Computed values

the reaction CoCp(CO)2(g) + 4 SiH2I2(g) → CoSi2(s) + CpH(g) + 2 SiI4(g) + 2 CO(g) + 7/2 H2(g) was studied in r²SCAN+rVV10//rev-vdW-DF2 (remark: this method missed its lab check, putting depositions too far uphill), where its reaction energy (electronic) equals 0.16 eV, its Gibbs free energy of reaction at 200 °C and 1 bar partial pressure of each gas equals -1.68 eV, its Gibbs free energy of reaction at 300 °C and 1 bar partial pressure of each gas equals -2.03 eV and its Gibbs free energy of reaction at 400 °C and 1 bar partial pressure of each gas equals -2.37 eV.
A Ga atom (bonded to 5 O; to 4 O without the defect; 3.83 Å from the defect) at an O vacancy holding one H (charge -1; as H on metal; the missing O was bonded to 2 In and 2 Zn; nearest metals Zn at 1.9 Å, In at 1.9 Å, Zn at 2.3 Å, In at 2.6 Å and Zn at 3.7 Å) in a-InGaZnO (In:Ga:Zn = 2:1:3) was studied in HSE06 on r²SCAN geometries (remark: such values missed their lab check; a learned potential made the glass; it may ionize in a larger cell; metals trap two of the electrons, and in HSE06 such forms are almost never as stable as charge +1; the sign means little, as η is near 1), where its gallium-71 quadrupolar coupling C_Q equals -9.5 MHz.
Within RPBE on rescaled PBEsol geometries, the (9 9 -2) facet of W (space group Im-3m, #229) (unreconstructed (110) vicinal) (remark: not checked against measurements) is found to have a work function Φ of 4.5 eV.
Within PBEsol, the band of the Si-O stretch of OH bonded to Si (mixed with the bend of OH bonded to Si; motion of the slab's own bonds; 3 modes per cell) at the reacting site before the step O-H* + SiPh(OMe)3 → O-SiPh(OMe)2* + MeOH on (101)-oriented alpha-cristobalite SiO2 with 4.9 Q3 Si-OH surface sites per nm² (A_cell = 1.6 nm²) (remark: such values missed their lab check in r2SCAN+rVV10) is found to have an intensity-weighted mean harmonic frequency of 893 cm-1.
Within RPBE, a complex of the hydrogen interstitial and a missing tungsten atom in 2H-Se2W (2H polytype, at the measured lattice, charge -1, C2v symmetry) (remark: the ground state's spin is unsure; may depend on the cell's size and k-points) is found to have an average H–W bond length over 2 bonds to the defect H of 1.867 Å.
Within RPBE ΔSCF on r²SCAN+rVV10 geometries, a surface Cu atom (bonded to 9 Cu, and to O of the adsorbate; 0.1 Å above the adsorbate-free surface's top heavy atom) beside intact adsorbed tBuCOOH on bare Cu(111) (coverage 1.14 per nm²) (remark: its lab check passed, but had no case like this) is found to have a binding energy of the Cu 2p3/2 photoemission line (zero at the Fermi level, calibrated using one measured line) of 932.47 eV and a ΔEB(Cu 2p3/2) relative to the substrate line of -0.34 eV.
the elementary step Ir(CH2CCH2)* + * → Ir* + CH2CCH2* on Ir(211) was studied in harmonic transition-state theory on r²SCAN+rVV10//rev-vdW-DF2 (remark: the same calculation in rev-vdW-DF2 missed its lab check on barriers), where its log10(kf/s⁻¹) at 200 °C equals 3.1, its log10(kf/s⁻¹) at 300 °C equals 4.8, its log10(kf/s⁻¹) at 400 °C equals 6.1 and its log10 of the reverse reaction rate per site in s⁻¹ at unit coverages and 300 °C equals 6.4.
interstitial oxygen in amorphous indium gallium zinc oxide (In:Ga:Zn = 2:1:2) (at a site where it rests at charge 0 as a peroxide ion, with O bonded to Zn at 1.99 Å, Zn at 1.99 Å, and O bonded to Zn at 1.96 Å, In at 2.24 Å, Fermi level at the conduction band minimum, against ½O2) was studied in r2SCAN (remark: a learned potential made the glass; not checked against measurements, and a related check on crystals missed; one site in one model), where its defect formation energy, q = 0 equals 0.31 eV and its defect formation energy, q = -2 equals -0.64 eV.
An In atom (bonded to 6 O; 2.89 Å from the defect) at an O vacancy holding one H (charge +1; as H on metal; the missing O was bonded to 2 In, 1 Ga and 1 Zn; nearest metals Ga at 1.7 Å, Zn at 2.0 Å, In at 2.6 Å, In at 2.9 Å and Ga at 3.2 Å) in amorphous InGaZnO4 of low density (5.53 g/cm³) was studied in r2SCAN (remark: such values missed their lab check, which had only other elements; a learned potential made the glass; the sign means little, as η is near 1), where its ¹¹⁵In nuclear quadrupole coupling constant (C_Q) equals 190 MHz and its electric field gradient asymmetry parameter equals 0.90.
the reaction Rh(cod)Cp(g) + 29 N2O(g) → Rh(s) + 13 CO2(g) + 11/2 H2(g) + 29 N2(g) + 3 H2O(g) (cod: 1,5-cyclooctadiene) was studied in ωB97M(2) with measured sublimation enthalpies (remark: the same calculation in ωB97M-V missed its lab check), where its ΔH_rxn(298 K) equals -86.97 eV.
Within transition-state theory on HSE06-D3(BJ)//r²SCAN+rVV10, the reaction N-H* + Si(nPr)(OMe)3 → N-Si(nPr)(OMe)2* + MeOH (Si(nPr)(OMe)3 = trimethoxy(propyl)silane) on AlN(0001) with 0.75 ML NH2 + 0.25 ML NH3 on the surface Al atoms (cell footprint 1.00 nm², gas pressure set to 10 Pa) (remark: r2SCAN+rVV10 missed its lab check on sticking probabilities; a higher saddle may lie on the way; the polar slab has an unscreened field) is found to have a log10 of the net rate per site in s⁻¹ at 150 °C, for this reaction in the absence of competing ones of -14.9, a log10 of the net rate per site in s⁻¹ at 250 °C, for this reaction in the absence of competing ones of -12.9, a log10 of the net rate per site in s⁻¹ at 350 °C, for this reaction in the absence of competing ones of -11.6 and a log10 of the net rate per site in s⁻¹ at 450 °C, for this reaction in the absence of competing ones of -10.6.
the dissociation AlI* → Al* + I* on Al/Sc-terminated Al3Sc(111) was studied in harmonic transition-state theory on optB88-vdW//rev-vdW-DF2 (remark: the same calculation in rev-vdW-DF2 missed its lab check on barriers), where its log10(kf/s⁻¹) at 200 °C equals 12.4, its log10(kf/s⁻¹) at 300 °C equals 12.4, its log10(kf/s⁻¹) at 400 °C equals 12.4, its log10 of the reverse reaction rate per site in s⁻¹ at unit coverages and 300 °C equals 10.1 and its common logarithm of the reaction probability per molecule striking the surface from the gas at 300 °C equals 0.0.
Within HSE06, a complex of the oxygen interstitial and the oxygen interstitial in 4H-CSi (4H polytype, charge -1, spin 1/2, about C1 symmetry, nucleus: C with 4 Si at 1.87 to 1.92 Å, 4.56 Å from the atom with the most spin) (remark: this charge is never the stable one) is found to have a smallest-magnitude principal component of the carbon-13 HFC tensor of 13.9 MHz, a ¹³C hyperfine tensor eigenvalue with the second-largest absolute value of 14.4 MHz, a ¹³C hyperfine tensor eigenvalue with the largest absolute value of 33.4 MHz and a core-polarization contribution to the ¹³C isotropic hyperfine coupling constant of -6.76 MHz.
Within r²SCAN with semicore states, a Zn atom (bonded to 4 O at 1.90 to 2.00 Å) in amorphous In-Ga-Zn oxide (In:Ga:Zn = 3:1:2) (defect-free, quenched sample 7) (remark: such values missed their lab check; a learned potential made the glass) is found to have a C_Q (e²qQ/h) of ⁶⁷Zn of 16.2 MHz.
Within PBEsol, tungsten at the coincidence-lattice interface of rhodium (111) with the oxygen-terminated (0001) face of α-quartz SiO2 (one solute per 0.81 nm² of interface, lattice-matched at 13:4 surface cells with a 13.9° twist, mismatch strain of -1.5% and -1.5% taken up by SiO2) (remark: the same calculation in r2SCAN missed its lab check; an idealized interface, with no sites tried inside the SiO2; the fracture surfaces are metastable; the bare oxygen-rich face may have a lower form) is found to have a Rice-Wang change in work of separation per solute atom, solute on the Rh fracture surface (negative if embrittling) of 0.93 eV.
A complex of the hydrogen interstitial and a substitutional silver impurity in diamond cubic Si (space group Fd-3m, #227) (charge +1, spin 1/2, about C1 symmetry, nucleus: Si with 4 Si at 2.35 to 2.36 Å, 3.75 Å from the atom with the most spin) was studied in r²SCAN on HSE06 geometries, where its ∫(ρ↑ − ρ↓) dV over the atom's Voronoi cell equals 0.035 electrons.
Within r2SCAN, a Ga atom (neighbours O at 1.81, 1.83 and 1.84 Å; H at 1.65 Å; nearest metal Zn at 2.91 Å; 1.65 Å from the defect) at an O vacancy holding one H (charge -1; as H on metal; the missing O was bonded to 1 In, 1 Ga and 2 Zn; nearest metals Zn at 2.0 Å, Ga at 2.0 Å, In at 2.1 Å, Zn at 2.3 Å and Zn at 3.4 Å) in a-InGaZnO (In:Ga:Zn = 1:1:2) (remark: not checked against measurements; a learned potential made the glass; it may ionize in a larger cell; metals trap two of the electrons, and in HSE06 such forms are almost never as stable as charge +1; without the cell's charged background, about 0.2 eV higher per unit of positive charge; with the core hole its sign may differ) is found to have an initial-state contribution to the Ga 1s binding energy shift from the average over Ga atoms in the defect-free film of 0.01 eV and a Ga 1s binding energy shift in the initial-state approximation, relative to the same atom without the defect of 0.21 eV.
Within DD-RSH-CAM, the oxygen interstitial in As2Se3 (space group C2/m, #12) is found to have a nearest-neighbor O-As distance (charge state 0) of 1.73 Å and a nearest-neighbor O-As distance (charge state -2) of 1.74 Å.
The initial uptake of GeCl4 with no inhibitor on Si(100)-(2×1) surface with two H per dimer (one on each atom) versus an amorphous SiO2 surface with 4.1 OH sites per nm² (at 10 Pa precursor) was studied in transition-state theory on rev-vdW-DF2//r²SCAN+rVV10 (no better than guessing on published processes) (remark: this method missed its lab check on sticking probabilities; first steps on ideal surfaces, not a film's selectivity; one patch of a glass that a learned potential made; the reference surface relaxed to a lower form; the slab has a lower form; this approach missed its lab check on selectivity; uptake on SiO2 may be too high), where its log10(uptake rate on H-terminated Si / uptake rate on SiO2) at 400 °C equals -3.5, its log10(uptake rate on H-terminated Si / uptake rate on SiO2) at 500 °C equals -2.8 and its log10(uptake rate on H-terminated Si / uptake rate on SiO2) at 600 °C equals -2.2.
the homogeneous gas-phase protolytic reaction between TiBr4 and HCl producing TiBr3Cl and HBr was studied in ωB97M-V//ωB97X-D3(BJ) (remark: this method missed its lab check on transition metals' reaction enthalpies), where its enthalpy change of the reaction at 298 K equals -1.2 kJ/mol, its reaction Gibbs free energy (T = 100 °C, p = 1 bar) equals -7.1 kJ/mol, its reaction Gibbs free energy (T = 200 °C, p = 1 bar) equals -8.9 kJ/mol, its reaction Gibbs free energy (T = 300 °C, p = 1 bar) equals -10.8 kJ/mol and its reaction Gibbs free energy (T = 400 °C, p = 1 bar) equals -12.7 kJ/mol.
Within PBEsol, calcium atoms randomly occupying aluminum lattice sites in Al4Ca (space group I4/mmm, #139) (8% of Al sites, equivalent to 6.0 per 100 total lattice sites) (remark: the lattice partly rebuilt itself on relaxing) is found to have a g(EF), electronic density of states per atom at the Fermi level of 0.38 states/(eV atom).
Within rev-vdW-DF2, *CH3CCHC(CH3)O → *CH3CCHC(CH2)O + *H over Mo(110) (remark: not checked against measurements) is found to have a ΔrE for separately adsorbed species of -0.55 eV.
the gas-phase dissociative electron attachment e⁻ + NFBr2 → NFBr + Br⁻ was studied in CCSD(T)//ωB97X-D3(BJ) (remark: not checked against measurements), where its thermodynamic energy threshold E_thr at 0 K equals -2.11 eV.
Within transition-state theory on r²SCAN+rVV10 (no better than guessing on published processes), the initial uptake of dicarbonyl(cyclopentadienyl)(ethyl)ruthenium with no inhibitor on clean (0001) surface of ruthenium in comparison with amorphous TiO2 bearing 4.1 OH per square nanometer (at 10 Pa precursor) (remark: this method missed its lab check on sticking probabilities; first steps on ideal surfaces, not a film's selectivity; one patch of a glass that a learned potential made; this approach missed its lab check on selectivity; uptake on Ru(0001) may be too high) is found to have a base-10 logarithm of the uptake rate on Ru(0001) relative to TiO2 at 150 °C of 7.3, a base-10 logarithm of the uptake rate on Ru(0001) relative to TiO2 at 250 °C of 7.0 and a base-10 logarithm of the uptake rate on Ru(0001) relative to TiO2 at 350 °C of 6.7.
gaseous SeOF3⁺ (cation of: trifluorooxoselenium) was studied in ωB97M-V//ωB97X-D3(BJ), where its lowest-energy spin multiplicity equals 1.
Within harmonic transition-state theory on r²SCAN+rVV10//rev-vdW-DF2, CH3CH2I* decomposition to CH2CH2I* + H* over Ru(0001) in the presence of coadsorbed ethylcyclopentadienyl (EtCp) at 1.9 nm⁻² (lateral cell area: 1.59 nm²) (remark: the same calculation in rev-vdW-DF2 missed its lab check on clean surfaces' barriers; the saddle is mainly another motion than the bond's breaking; may be too fast, as any rise to the separated fragments isn't counted; a reactant or product has no intact minimum; further bonds break past the saddle) is found to have a log10(kf/s⁻¹) at 200 °C of 12.6, a log10(kf/s⁻¹) at 300 °C of 12.7 and a log10(kf/s⁻¹) at 400 °C of 12.8.
Within CCSD(T)//ωB97X-D3(BJ), the gas-phase ion-pair formation e⁻ + BMe2(OSiH3) → BMe(OSiH3)⁺ + CH3⁻ + e⁻ (remark: not checked against measurements) is found to have a thermodynamic energy threshold E_thr at 0 K of 9.83 eV.
A complex of the hydrogen interstitial and a carbon-on-oxygen substitution in m-HfO2 (O site in a shell of 3 Hf, mean radius 2.08 Å, charge states +1 and 0 with net moments of 0 μB and 1 μB respectively) was studied in HISS (remark: it has rearranged away from the named sites; one charge is never the lowest (negative U)), where its mass-weighted lattice relaxation ΔQ between the +1 and 0 charge states equals 5.78 amu^½ Å and its maximum atomic displacement between charge states +1 and 0 equals 0.79 Å.
Within harmonic transition-state theory on rev-vdW-DF2, the reaction MoO(OH)Cl* → MoO(OH)* + Cl* on Mo/N-terminated β-Mo2N(001) (remark: this method missed its lab check on barriers) is found to have a log10(kf/s⁻¹) at 200 °C of 10.8, a log10(kf/s⁻¹) at 300 °C of 11.1, a log10(kf/s⁻¹) at 400 °C of 11.3 and a log10 of the reverse reaction rate per site in s⁻¹ at unit coverages and 300 °C of 8.3.
Within PBE0-D3(BJ), the gas-phase reaction InMe → In + Me (remark: not checked against measurements; spin-orbit coupling is treated only roughly) is found to have an enthalpy of bond dissociation at 298 K of 211.2 kJ/mol and a reaction entropy at a temperature of 298 K and a pressure of 1 bar of 109 J/(mol K).
an α-In2Se3-type monolayer of In2S3 in its polar form (the polar form is taken with its fourfold metal below and sixfold above, doped by two symmetric gates, carriers at 300 K, atoms held fixed, steps are vacuum above minus below, each extrapolated to the plane midway between the outermost atoms) was studied in r²SCAN+rVV10 (remark: not checked against measurements), where its electrostatic potential jump at a sheet hole density of 10×10¹³ cm⁻² equals -1230.7 mV, its electrostatic potential jump at a sheet hole density of 3×10¹³ cm⁻² equals -1513.6 mV, its electrostatic potential jump at a sheet hole density of 1×10¹³ cm⁻² equals -1596.9 mV, its potential step ΔV at zero doping equals -1639.4 mV, its Δφ (1×10¹³ electrons/cm²) equals -1597.6 mV and its Δφ (3×10¹³ electrons/cm²) equals -1512.6 mV.
N/Ge(100), coverage 9.4 N nm⁻², adsorbed on the clean p(2×2) buckled-dimer reconstruction (A = 1.28 nm² per surface cell) was studied in HSE06//r²SCAN+rVV10 (remark: a rebuilt layer, which a real surface needn't reach; r2SCAN+rVV10 missed its lab check on level shifts), where its surface-modification-induced change in vacuum level relative to the electrostatic potential at the slab center equals -0.28 eV.